First-principles data

crystal	symmetry	theory	result
AgLi6Br8	Fm-3m	r2SCAN meta-GGA	Ag–Br nearest-neighbor distance 2.75 Å; Li–Br nearest-neighbor distance 2.75 Å
AlTl3Br6	Cmc21	r²SCAN+rVV10	Al–Br nearest-neighbor distance 2.29 Å; Tl–Br nearest-neighbor distance 3.01 Å
AuCu2La5	I4/mcm	r2SCAN meta-GGA	minimum Cu–Cu interatomic distance 2.49 Å; La–Cu nearest-neighbor distance 3.00 Å; La–Au nearest-neighbor distance 3.24 Å
Ir4Lu5Si10	P4/mbm	r2SCAN meta-GGA	minimum Si–Si interatomic distance 2.34 Å; Ir–Si nearest-neighbor distance 2.37 Å; Lu–Si nearest-neighbor distance 2.83 Å